Calculated properties

Formula	Symmetry	System	Theory	Remark	Result
tetragonal VCr2 (001) surface	I4/mmm	4.3 Å film	r²SCAN	doubtful	vacuum work function 3.62 eV
monoclinic NbWS2Se2	Cm	-	HISS	-	density of electronic states g(E) within roughly 0.4 eV on either side of the Fermi level 0.272 states/eV per atom
Fe6AlSi5	Immm	(001) surface, 5.8 Å film	r²SCAN	-	net magnetization 0.62 μ_B/atom
tetragonal Zn6S2Se3Te	P-4m2	neutral Zn-site vacancy (site 3 of 3), 24-atom cell	LDA	doubtful	net spin magnetic moment per cell 0.464 Bohr magnetons; highest spin moment of any atom 0.096 Bohr magnetons
monoclinic BaScCuSe3	P21/m	-	r²SCAN	-	hole effective mass mh* harmonically averaged over directions 0.733 m_0
tetragonal Zr4CrZn3	P4/mmm	-	r²SCAN	-	formation energy from the elements -0.16 eV/atom
orthorhombic Be3HgTe2S2	Cmm2	-	GGA-PBEsol	-	bulk modulus 66 GPa
hexagonal Sc3NiGa3Ge2 (10-10) surface	P-62m	11.4 Å film	LDA	-	vacuum work function 3.69 eV
tetragonal ordered MgS0.2Te0.8 (100) surface	I-4m2	9.0 Å film	HSEsol	doubtful: the cells may differ in a second way, such as a distortion that only some of them made, so their differences needn't come from the stated change	theoretical smallest valence-to-conduction band gap at the same k-point 3.150 eV
B1 lead monoselenide	-	Ru incorporated on the Pb sublattice, 1 in 16	r²SCAN	-	ΔE_sub 3.07 eV
monoclinic V3WCr (001) surface	C2/m	11.7 Å film	r²SCAN	-	vacuum work function 3.77 eV
tetragonal BaAgSF	P4/nmm	Br incorporated on the S sublattice, 1 in 8	HSE	-	theoretical largest energy gap near the Fermi level 2.347 eV; theoretical energy gap between occupied and unoccupied states 0.000 eV